Simulation summary

| Compound | Case | Functional | Shortest bond from adsorbate O to surface Si [Å] | Maximum change in O–H bond length upon adsorption [Å] |
|---|---|---|---|---|
| H₂O on clean CoSi₂(111) with a Si-Co-Si trilayer termination | coverage 0.91 per nm², intact | r2SCAN+rVV10 | 1.99 | 0.016 |